Simulation summary

When gaseous Mg2(C8H17N2)4 (C8H17N2 has SMILES CC[N-]C(C)=NC(C)(C)C) (from the crystal with space group P21/c, 4 formula units per primitive cell, an ordered model of a disordered crystal) is calculated with rev-vdW-DF2, the total dipole moment is 0.07 D, the d_avg(Mg–N) is 2.167 Å and the mean bridged Mg–Mg separation is 3.065 Å.

We ran ωB97X-D3(BJ) on gaseous Hf(CH2SiH2CH2SiH2OCH3)(MeCp)2(CH3) and found that its permanent dipole moment is 1.66 D.

When gaseous SiH2(N(CH3)2)(NHC(CH3)3) is calculated with ωB97X-D3(BJ), the permanent dipole moment is 1.28 D.

We ran rev-vdW-DF2 on gaseous Ti2(iPr-amd)2Cl6 (from the crystal with space group P21/c, 2 formula units per primitive cell) and found that its total dipole moment is 0.00 D, its harmonic frequency of the softest vibrational mode is 19 1/cm, its d_avg(Ti–Cl) is 2.374 Å and its d_avg(Ti–N) is 2.064 Å.

When gaseous Cr(C13H16)(CO)3 (C13H16 has SMILES C1=CC(Cc2ccccc2)CCC1) (from the crystal with space group P21/c, 4 formula units per primitive cell) is calculated with rev-vdW-DF2, the total dipole moment is 6.43 D and the d_avg(Cr–C) is 2.083 Å.

We ran ωB97X-D3(BJ) on gaseous Ta(CH3CH2O)(CH3)2Cl2 and found that its permanent dipole moment is 5.06 D.

We ran ωB97X-D3(BJ) on gaseous W(CH3)4Cl2 and found that its permanent dipole moment is 2.35 D.

When gaseous Hg2I4, the dimer of HgI2 (from the crystal with space group I41/amd, 8 formula units per primitive cell) is calculated with rev-vdW-DF2, the total dipole moment is 0.00 D and the harmonic frequency of the softest vibrational mode is 7 1/cm.

We ran rev-vdW-DF2 on gaseous Ga2(C4H11OSi)2(CH2SiMe3)4 (C4H11OSi has SMILES C[Si](C)(C)C[O-], CH2SiMe3 has SMILES C[Si](C)(C)[CH2-]) (from the crystal with space group P-1, 2 formula units per primitive cell) and found that its total dipole moment is 0.29 D, its harmonic frequency of the softest vibrational mode is 17 1/cm, its d_avg(Ga–O) is 1.997 Å and its d_avg(Ga–C) is 1.977 Å.

When gaseous As(NH2)(OtBu)2 (name: aminobis(tert-butoxy)arsine) is calculated with ωB97M-V without VV10//ωB97X-D3(BJ), the total dipole moment is 1.14 D.

When gaseous LaCl3(PMe3) (name: trichloro(trimethylphosphine)lanthanum) is calculated with ωB97M-V without VV10//ωB97X-D3(BJ), the total dipole moment is 2.26 D.

When gaseous Hf(iPr)(NMe2)3 (name: tris(dimethylamido)(isopropyl)hafnium) is calculated with ωB97M-V without VV10//ωB97X-D3(BJ), the total dipole moment is 1.51 D.

We ran ωB97X-D3(BJ) on gaseous Ga(CH3O)2F and found that its permanent dipole moment is 0.44 D.

When gaseous BBr(NH2)2 is calculated with ωB97X-D3(BJ), the permanent dipole moment is 3.07 D.

We ran ωB97X-V on gaseous Ru((CH3)3CNH)(Me-amd)(CO)2 (Me-amd: N,N'-dimethylacetamidinate) and found that its permanent dipole moment is 3.53 D.

When gaseous ZrC10H27N3Si, the monomer of Zr2(C6H15NSi)2(NMe2)4 (C6H15NSi has SMILES CC[Si]([N-2])(CC)CC) (from the crystal with space group P21/c, 2 formula units per primitive cell, hypothetical packing copied from the Ti analogue) is calculated with rev-vdW-DF2, the total dipole moment is 4.42 D and the harmonic frequency of the softest vibrational mode is 14 1/cm.

We ran ωB97X-D3(BJ) on gaseous SiBr3NHN(CH3)2 and found that its permanent dipole moment is 3.38 D.

We ran ωB97X-D3(BJ) on gaseous Mo(HCOO)(acac)2(OH) (acac: acetylacetonate) and found that its permanent dipole moment is 6.30 D.

When gaseous Zr(SiCl3)F3 is calculated with ωB97X-D3(BJ), the permanent dipole moment is 0.80 D.